PBEsol predicts that Hf3TiC4 in Pmmm (-1% biaxial strain in the (001) plane) has a DOS near EF (about ±0.2 eV) of 0.144 states/eV per atom, an E(ε) − E(0) of 4.281 meV atom⁻¹ and an average in-plane normal stress (+ tensile, − compressive) of -5.836 GPa.

PET-MAD-S 1.6 (machine-learned potential) predicts that TaTi2VSi4 in Pmm2 (at p = 16 GPa) has an average volume per atom of 13.0 Å3/atom.

PBE+D3(BJ) predicts that SnZnO2 in P4mm (at 1.5 GPa) (remark: doubtful) has a mh* (harmonic average over directions) of 0.653 m_0.

PBE predicts that wurtzite GaN (+3.6% isotropic strain within the (0001) plane) has a computed bandgap energy of 1.25 eV. Experiment gives unstrained GaN (wurtzite, P63mc) a band gap of 3.44 eV (300 K).

PBE gives LiF2H in R-3m (+2% (0001) biaxial strain, out-of-plane dimension fixed) a lowest optical phonon frequency at Γ (imaginary shown as negative) of 145.8 1/cm, a ⟨ε∞⟩ of 1.880, an isotropically averaged refractive index n(λ → ∞) of 1.371 and an extraordinary minus ordinary refractive index of 0.098. Experiment gives unstrained LiF2H (R-3m) a refractive index of 1.319 (at 589 nm, middle principal value).

rev-vdW-DF2 predicts that 1T-SnSe2 has a cell parameter a of 3.866 Å, a c lattice constant of 6.088 Å, a theoretical density of 5.830 g/cm³ and a mean nearest-neighbour distance of 2.746 Å. Experiment gives SnSe2 (P-3m1) a = 3.81, c = 6.14 Å (single crystal) and a density of 6.01 g/cm³ (trigonal).

PBEsol gives InNbS4 in I-4 a bulk modulus K of 14 GPa.

PBE predicts that an isolated sheet of Ga2SeS (uniaxial strain of +1% parallel to the shortest primitive vector) (remark: doubtful) has a VBM depth below vacuum of 5.89 eV.

SevenNet-l3i5 (machine-learned potential) gives TiSe in P6_3/mmc (-1.2% isotropic strain within the (0001) plane) an E(ε) − E(0) of 2.876 meV atom⁻¹ and an average in-plane normal stress (+ tensile, − compressive) of -2.361 GPa.

r2SCAN gives Ta2NbWC4 in P-6m2 a cell parameter a of 3.013 Å, a c lattice constant of 11.45 Å, a theoretical density of 12.66 g/cm³, a mean nearest-neighbour distance of 2.232 Å, a min. C–1NN distance of 2.209 Å and a distance from C to its farthest first-shell neighbor of 2.296 Å.

HSEsol gives tetragonal GeO2 (applied [110]–[001] shear of +3%) a computed minimum direct energy gap of 3.036 eV. When unstrained GeO2 (rutile, P42/mnm) is measured, the optical gap is 5.35 eV (direct-allowed transition).

PBEsol gives TiNbCo4 in F-43m (-3% isotropic strain within the (110) plane) a theoretical density of 9.073 g/cm³, a mean nearest-neighbour distance of 2.390 Å, a min. Co–1NN distance of 2.253 Å, a distance from Co to its farthest first-shell neighbor of 2.400 Å and an out-of-plane strain normal to (110) of 2.385 %.